ordered Sn₀.₅Si₀.₅O₂ (space group P2, No. 3), (010) biaxial strain, ε = +0.8%; GGA-PBEsol; m_h* (harmonic average over directions): 5.151 m₀; energy difference ΔE with respect to the unstrained lattice: 0.496 meV/atom; mean in-plane stress (negative in compression): 0.708 GPa
InBN₂ (space group Aem2, No. 39); vdW-DF-C09; m_h* (harmonic average over directions): 1.046 m₀
Cd₂MgSeTe₂ (space group P3m1, No. 156); GGA-PBE; m_h* (harmonic average over directions): 0.215 m₀; Hill shear modulus: 13.82 GPa; E_VRH: 36.97 GPa; elastic tensor component C11: 59.71 GPa; elastic tensor component C12: 28.35 GPa
ordered Li₄Si₀.₅Ge₀.₅O₄ (space group Amm2, No. 38), uniaxial [010] strain of +0.8%; GLLB-SC (remark: doubtful); m_h* (harmonic average over directions): 3.333 m₀
WMoS4 (space group R3m), +2.4% biaxial strain in the (0001) plane; r2SCAN+rVV10; m_h* (harmonic average over directions): 0.535 m₀
InGaN2 (space group Cm), +1.6% uniaxial strain along [100], other dimensions held; GLLB-SC; m_h* (harmonic average over directions): 0.230 m₀
LiCoOSe (space group R3m, No. 160), at 4.5 GPa; GGA-PBEsol (remark: doubtful); m_h* (harmonic average over directions): 3.077 m₀
ordered Hf₀.₅Zr₀.₅GeO₄ (space group I4̄, No. 82), (001) biaxial strain, ε = +0.8%; GGA-PBEsol (remark: doubtful); m_h* (harmonic average over directions): 4.408 m₀